Simulation summary

tetragonal CsPb2Cl5 was studied in HSE, where its calculated least direct gap equals 4.94 eV.
CsYSe2 (P6_3/mmc, No. 194) was studied in r2SCAN+rVV10, where its volume equals 31.9 Å³/atom.
Within r2SCAN+rVV10, Sc3BBi (Pm-3m, No. 221) is found to have a density of 5.82 g/cm³, an energy above competing phases of 20 meV/atom, a cohesive energy of 4.96 eV/atom and a states at Fermi level of 0.55 per eV per atom.
Within r²SCAN, simmonsite Na2LiAlF6 is found to have a density of 3.12 g/cm³, an energy above competing phases of 0 meV/atom and a cohesive energy of 4.70 eV/atom.
Within r2SCAN+rVV10, TlAsS2(100) (P2_1/c, No. 14) is found to have a semilocal ionisation energy of 5.01 eV and a semilocal electron affinity of 3.27 eV.
RaUO4 (P-1, No. 2) was studied in r2SCAN+rVV10, where its volume equals 19.7 Å³/atom.
Ca2PtGaC6 (P-6m2, No. 187) was studied in a learned potential, which relaxed it where DFT didn't, where its volume, as a learned potential alone relaxes it equals 13.61 Å³ per atom, its formation energy, as a learned potential alone relaxes it equals -0.342 eV per atom and its energy above rivals, as a learned potential alone relaxes it equals -16 meV per atom.
Within HSE, Rb2PtI4Cl2 (I4/mmm, No. 139) is found to have a calculated band gap of 1.47 eV.
Within r²SCAN, Ca3Cu2Si2 (P-3m1, No. 164) is found to have a formation energy of -0.41 eV/atom.
Sr8Mn8O21 (P2/m) was studied in r2SCAN+U, where its formation energy equals -2.58 eV/atom.
Within r²SCAN, Ca3PBrCl2 (P4/mmm, No. 123) is found to have a density of 2.64 g/cm³.
Within r²SCAN, PdGaCl5 (Pnna, No. 52) is found to have a calculated band gap of 1.48 eV.
Sr2Cu2O5 (P4/mmm, No. 123) was studied in r²SCAN, where its largest atomic moment equals 0.22 μB, its magnetisation equals 0.07 T, its size of the spin polarisation at Fermi level equals 49 % and its lead of parallel spins over the best other order equals 10.3 meV per magnetic atom.
Ce2Ir5B2 (R-3m, No. 166) was studied in GGA-PBE, where its density equals 15.14 g/cm³, its energy above competing phases equals -42 meV/atom, its cohesive energy equals 7.18 eV/atom and its states at Fermi level equals 0.83 per eV per atom.
Within GGA-PBE, LuZr2Te6 (P-31m, No. 162) is found to have a volume of 32.7 Å³/atom.
Within r2SCAN, a solid solution of 5 mol% GaP in GaAs, Be-doped at a level of 10^19.05 cm⁻³, after growth at 850 °C with anion share 0.4 is found to have a log10 of the holes per cm³ of 18.94 and a supersaturation of -0.707 eV.
Within r²SCAN, double perovskite Cs2AgInF6 (Fm-3m, No. 225) is found to have a volume of 18.6 Å³/atom.
KLaPtO4 (P-42_1m, No. 113) was studied in r²SCAN, where its magnetic moment equals 0.00 μB/atom.
Nb6Mo3O18(SeO3)4(SeO4)2 (C2, No. 5) was studied in HSE06+D3, where its volume equals 14.0 Å³/atom.
Within r2SCAN+rVV10, LiLa2Th2Te5(0001) (R-3m, No. 166) (different surface termination) is found to have a surface energy of 0.44 J/m2.
Within GGA-PBE, LaLuTe3 (Cmcm, No. 63) is found to have a calculated band gap of 0.09 eV.
Ag3VS4 (Pmn2_1, No. 31) was studied in DD-r2SCANH with spin-orbit coupling, where its excess of the least direct gap over the band gap by DD-r2SCANH equals 0.29 eV.
Within r²SCAN, CsB4CN3 (Cmcm, No. 63) is found to have a density of 2.79 g/cm³, an energy above competing phases of -80 meV/atom and a cohesive energy of 6.29 eV/atom.
Be2Al2SnO7 (R32, No. 155) was studied in HSE, where its calculated band gap equals 4.59 eV.
Within r²SCAN, RbTaWO6 (Ima2, No. 46) is found to have a volume of 15.6 Å³/atom.
KAgSc2S4 (R3m, No. 160) was studied in r²SCAN, where its density equals 3.45 g/cm³ and its cohesive energy equals 4.67 eV/atom.
Ti2VSi5Sb(001) (Pmmn, No. 59) was studied in r²SCAN (remark: on (001), nearest to V), where its barrier to splitting gaseous H2 in r2SCAN equals 1.03 eV, its transition-state energy for splitting H2 in r2SCAN equals 1.03 eV and its energy of H2's fragments side by side in r2SCAN equals 0.63 eV.
B4O5S (P2_1/m, No. 11) was studied in DD-r2SCANH, where its calculated band gap equals 7.46 eV.
NaCu4Sb2 (R-3m, No. 166) was studied in r²SCAN, where its magnetic moment equals 0.00 μB/atom.
Measurements on HfGeS (P4/nmm) find a density of 9.09 g/cm³ (tetragonal, X-ray density). HfGeS (P4/nmm, No. 129) was studied in r²SCAN, where its density equals 9.02 g/cm³, its cohesive energy equals 5.58 eV/atom and its states at Fermi level equals 0.128 per eV per atom.
Sr3Sc2Ge3O12 (Ia-3d, No. 230) was studied in r²SCAN, where its volume equals 13.1 Å³/atom.
ZnAl2Ir2O7 (R3m, No. 160) was studied in r²SCAN, where its volume equals 10.3 Å³/atom.